Simulation summary

wurtzite AlN with Lu on 33.3% of the cation sites, (0001) film at +1% biaxial strain, one quasi-random Al32Lu16N48 cell
functional: r2SCAN+rVV10
remark: not checked against measurements
stiffened longitudinal acoustic velocity along c: 6.57 km s⁻¹

the fcc Ir(111) / 6 atomic planes of rock-salt TiN(001) / fcc Ir(111) junction, listed from the bottom up, matched at 16:11:16 surface cells, strained by up to 2.4%, each crystal's close-packed rows turned from the last one's by 4° then 4°, the two leads twinned
functional: r²SCAN
remark: an idealized interface
interplanar separation across the lower Ir/TiN interface: 2.42 Å
shortest interfacial Ir-N distance, bottom Ir to TiN: 2.14 Å
shortest interfacial Ir-Ti distance, bottom Ir to TiN: 2.51 Å

pyridine adsorbed on a free sheet of graphene, coverage 0.77 per nm², intact
functional: rev-vdW-DF2//r2SCAN+rVV10
Ead (negative values indicate attraction to the surface): -0.42 eV

aqueous cleavage of the Si-Si bond of Si(SiH3)(CH3)(OH)-SiH3 (a cluster model of silicon with carbon) by HF2⁻, plus 3 explicit H2O, etchant conc. 1 M, proceeding associatively
functional: ωB97M-V/SMD//B3LYP-D4
remark: this method missed its lab check
electronic energy ΔE of the product complex referenced to the free reactants: -150.1 kJ/mol